DFT results

Crystal	Symmetry	Case	Method	Remark	Result	measured
orthorhombic AgCuMn₂As₂	Pmm2	-	DFT-LDA	-	total magnetic moment per atom 0.00 μ_B/atom	-
rock-salt SrSe	-	-	GW (G0W0@PBE)	-	calculated band gap 3.60 eV	band gap = 3.81 eV (NaCl type, single crystal, 2 K, indirect, X conduction band to Γ valence band)
tetragonal LaGeSi	I-4m2	-	DFT-LDA	-	DOS within ~0.2 eV of E_F 0.447 states/eV per atom	-
monoclinic TiPt₃Si₄	Pm	-	PET-MAD-S 1.6 (machine-learned potential)	-	Voigt–Reuss–Hill shear modulus 62.76 GPa; Hill-averaged Young's modulus 165.5 GPa; ν_H 0.319; longitudinal wave velocity of the polycrystalline aggregate 4.814 km/s; transverse acoustic velocity v_T in polycrystalline form 2.484 km/s; θ_D^el 334.2 K	-
rhombohedral Co₂Pd₂Ni	R3m	-	EAM (force field)	-	Voigt–Reuss–Hill shear modulus 56.88 GPa; Hill-averaged Young's modulus 153.5 GPa; second-order elastic constant C11 266.1 GPa; second-order elastic constant C12 132.5 GPa; second-order elastic constant C13 113.3 GPa; second-order elastic constant C33 276.9 GPa	-
rhombohedral BiCoO₃	R3c	under biaxial strain of -2% in the (0001) plane	MACE-MPA-0 (machine-learned potential)	-	volume 12.1 Å3/atom	-
tetragonal CsSn₂Cl₅	I4/mcm	under biaxial strain of -1% in the (001) plane	DFT (PBE)	-	perpendicular strain ε_⊥ along the (001) normal 0.789 %	-
GeSb₂Se₂Te₂	-	nanosheet	r2SCAN meta-GGA	doubtful	valence band maximum below the vacuum level 4.41 eV	-